crystal	space group	case	method	result
(1 1 0) cubic SnCuRhMg surface	F-43m, cubic	6.7 Å thick film	SevenNet-l3i5 (machine-learned potential)	surface formation energy 0.8 J m-2
tetragonal FeTa2B2	P4/mbm, tetragonal	neutral B-site vacancy, 30-atom cell, chemical potentials of the pure elements	PBEsol	energy of formation 2.7 eV